{"formula": "Sr2GaSbO6", "sg": "Fm-3m", "case": "+1% biaxial strain in the (110) plane", "xc": "PET-MAD-S 1.6+D3(BJ) (machine-learned potential)", "E_strained − E_unstrained [meV per atom]": 2.624, "⟨σ_∥⟩ (tension positive) [GPa]": 3.411}
{"formula": "alpha-quartz SiO2", "sg": "P3221", "xc": "DFT-PBEsol", "remark": "doubtful", "isotropic Poisson ratio (VRH)": 0.082, "expt.": "Poisson's ratio = 0.08 (quartz)"}